Compound  Symmetry  Method  θ_D from elastic constants [K]
Lu2TeS  R-3m  r2SCAN  238.5